DFT results

C₁₆H₁₂N₂S₃ (space group No. 2) by r²SCAN+rVV10 => mean C Bader volume 10.3 Å3, mean H Bader volume 6.7 Å3, mean N Bader volume 16.3 Å3, mean S Bader volume 25.2 Å3
TaPd3Au (space group C2/m) by r²SCAN => mean Ta Bader volume 12.8 Å3, mean Pd Bader volume 16.1 Å3, mean Au Bader volume 19.0 Å3
bcc chromium by r²SCAN => mean Cr Bader volume 13.0 Å3
NaLi₂Rh₃O₆ (space group No. 12) by r²SCAN => mean Na Bader volume 6.7 Å3, mean Li Bader volume 3.3 Å3, mean Rh Bader volume 12.0 Å3, mean O Bader volume 11.6 Å3
Nb₂V₃B₆ (space group No. 65) by r²SCAN => mean Nb Bader volume 12.4 Å3, mean V Bader volume 9.1 Å3, mean B Bader volume 8.9 Å3
LaZnBi₂ (space group No. 139) by r²SCAN+rVV10 => mean La Bader volume 23.9 Å3, mean Zn Bader volume 18.4 Å3, mean Bi Bader volume 34.3 Å3
RbUTaO6 (space group Imma) by r²SCAN => mean Rb Bader volume 31.3 Å3, mean U Bader volume 14.2 Å3, mean Ta Bader volume 9.0 Å3, mean O Bader volume 16.5 Å3
Sc₃Cu₂Ge₄ (space group No. 12) by r²SCAN => mean Sc Bader volume 11.6 Å3, mean Cu Bader volume 14.2 Å3, mean Ge Bader volume 22.5 Å3
AgAu₂F₈ (space group No. 2) by r²SCAN+rVV10 => mean Ag Bader volume 15.2 Å3, mean Au Bader volume 16.8 Å3, mean F Bader volume 13.5 Å3
Mg3Rh2Ag3 (space group P-62m) by r²SCAN => mean Mg Bader volume 5.8 Å3, mean Rh Bader volume 25.6 Å3, mean Ag Bader volume 22.2 Å3
Ba3Ag4Ge2 (space group C2/m) by r²SCAN => mean Ba Bader volume 28.9 Å3, mean Ag Bader volume 28.8 Å3, mean Ge Bader volume 31.2 Å3
Pd₂AuAl₂ (space group No. 127) by r²SCAN => mean Pd Bader volume 21.3 Å3, mean Au Bader volume 20.4 Å3, mean Al Bader volume 6.6 Å3